Calculations on PtRh3 (P4/mmm, No. 123) (at the lattice parameters of PtAu3) with HSE yield a density of states within about 0.2 eV of the Fermi level of 1.159 states/eV per atom and a mean Fermi velocity of 4.487 10⁵ m/s.
With GGA-PBEsol, we obtain for Ca2HgZn3O6 (P3m1) an energy of formation of -1.6 eV/atom.
With GGA-PBEsol, we obtain for Ga2AlAs3 (P3m1) a volume of 23 Å³/atom.
With HSE, we obtain for YCo2P2 (I4/mmm) (-0.8% biaxial strain in the (100) plane) a calculated band gap of 0.0 eV.
With PBEsol+D3(BJ), we obtain for Ca3Zn (Pm-3m, No. 221) (remark: doubtful) a mean Fermi velocity of 2.349 10⁵ m/s.
With r²SCAN, we obtain for BaMgAsBr (P4/nmm, No. 129) (remark: without LO-TO splitting) a top optical phonon of 270 cm-1.
With vdW-DF2, we obtain for Al2RuCu (Fm-3m, No. 225) a volume of 14 Å³/atom.
With GGA-PBEsol, we obtain for ZnHfAs2 (R-3m) a volume of 19 Å³/atom.